Calculated properties

According to CCSD(T)//ωB97X-D3(BJ), gaseous AlBr3(C2H4) (name: tribromo(ethylene)aluminium) (remark: not checked against measurements) has a vertical ionization energy of 10.40 eV, an adiabatic ionization energy of 9.76 eV, a vertical electron affinity of 0.13 eV, an adiabatic electron affinity of 1.96 eV and an anion vertical detachment energy of 3.16 eV.
At the ωB97M-V//ωB97X-D3(BJ) level, gaseous ZrClBr3 (name: tribromochlorozirconium) shows a vertical ionization energy of 10.91 eV.
At the PBE0-D3(BJ)//ωB97X-D3(BJ) level, gaseous TiMe3 (name: trimethyltitanium) (remark: not checked against measurements) shows a vertical ionization energy of 7.31 eV, an adiabatic ionization energy of 6.91 eV and a vertical electron affinity of 0.15 eV.
According to CCSD(T)//ωB97X-D3(BJ), gaseous RhCl2 (name: rhodium dichloride) (remark: not checked against measurements) has a vertical ionization energy of 10.14 eV, a vertical electron affinity of 3.29 eV, an adiabatic electron affinity of 3.38 eV and an anion vertical detachment energy of 3.54 eV.
According to ωB97M-V//ωB97X-D3(BJ), gaseous Ru(CO)2(NH3) (name: amminedicarbonylruthenium) (remark: not checked against measurements) has a vertical ionization energy of 6.61 eV, a vertical electron affinity of 0.31 eV, an adiabatic electron affinity of 0.46 eV and an anion vertical detachment energy of 0.57 eV.
At the PBE0-D3(BJ)//ωB97X-D3(BJ) level, gaseous OsMe2 (name: dimethylosmium) (remark: not checked against measurements) shows a vertical ionization energy of 7.39 eV, an adiabatic ionization energy of 7.38 eV, a vertical electron affinity of 0.67 eV, an adiabatic electron affinity of 0.97 eV and an anion vertical detachment energy of 1.91 eV.
At the PBE0-D3(BJ)//ωB97X-D3(BJ) level, gaseous Sn(iPr)(NMe2)3 (name: tris(dimethylamido)(isopropyl)tin) (remark: not checked against measurements) shows a vertical ionization energy of 7.02 eV, an adiabatic ionization energy of 6.73 eV, an adiabatic electron affinity of 0.09 eV and an anion vertical detachment energy of 1.19 eV.
According to B2GP-PLYP-D3(BJ)//ωB97X-D3(BJ), gaseous RuCp(dmpd) (name: (cyclopentadienyl)(2,4-dimethylpentadienyl)ruthenium) (remark: not checked against measurements) has a vertical ionization energy of 7.23 eV and an adiabatic ionization energy of 6.77 eV.
At the r²SCAN-D4//ωB97X-D3(BJ) level, gaseous MoO2Cl(NMe2) (name: chloro(dimethylamido)dioxomolybdenum) (remark: not checked against measurements) shows a vertical ionization energy of 9.33 eV, an adiabatic ionization energy of 8.89 eV, a vertical electron affinity of 0.47 eV, an adiabatic electron affinity of 1.45 eV and an anion vertical detachment energy of 2.29 eV.
At the CCSD(T)//ωB97X-D3(BJ) level, gaseous P(NH2)2 (name: diamidophosphorus) (remark: not checked against measurements) shows a vertical ionization energy of 6.76 eV, an adiabatic ionization energy of 6.02 eV, an adiabatic electron affinity of 0.36 eV and an anion vertical detachment energy of 0.78 eV.
At the PBE0-D3(BJ)//ωB97X-D3(BJ) level, gaseous AsH2Cl (name: chloroarsine) shows a vertical ionization energy of 10.18 eV.
According to ωB97M-V//ωB97X-D3(BJ), gaseous MoMe6 (name: hexamethylmolybdenum) (remark: not checked against measurements) has a vertical ionization energy of 8.73 eV, an adiabatic ionization energy (the cation is in loosely held pieces) of 5.35 eV, a vertical electron affinity of 1.18 eV, an adiabatic electron affinity of 2.00 eV and an anion vertical detachment energy of 2.21 eV.